DFT results

## CaHgGeSb₂ (P-6m2)
TPSS results
density of states within about 0.4 eV of the Fermi energy: 0.517 states/eV per atom